DFT results

- Co$_{3}$U$_{2}$Ge (space group P6$_{3}$/mmc, hexagonal): WC electronic density of states near the Fermi level (within about 0.4 eV) 1.655 states/eV per atom, maximum spin magnetic moment on a single atom 0.000 Bohr magnetons
- Mn2ZrWO8 (space group Cmmm), (100) surface, 9.7 Å film: PBEsol (remark: not the ground state) electron work function 5.5 eV
- Ru3Rh4Co7 (space group P3m1): HSE06 (remark: doubtful: it includes the strain energy of another functional's geometry) formation enthalpy 0.0 eV per atom
- (100)-oriented Pd$_{3}$Pt$_{2}$Fe$_{4}$ surface (space group C2/m, monoclinic), 8.0 Å thick film: PBEsol+SOC (remark: doubtful: it includes the strain energy of another functional's geometry) surface energy 2.3 J m⁻²
- SnIr$_{12}$Ge$_{3}$ (space group P-42m, tetragonal): PET-OMat-S (machine-learned potential) bulk modulus 266 GPa
- Co$_{3}$Mo (space group I4/mmm, tetragonal), neutral antisite cobalt on the molybdenum sublattice, 32-atom cell, Mo-rich growth conditions: SOGGA (remark: doubtful: it includes the strain energy of another functional's geometry) E$_{f}$ 1.0 eV
- (11-20)-oriented GaInNAs surface (space group P3m1, trigonal), 3.8 Å thick film: WC electron affinity 3.4 eV
- galena (PbS) (space group Fm-3m), N substituting for S, 1 in 16: PET-MAD-S 1.6 (machine-learned potential) energy of substitution 3.1 eV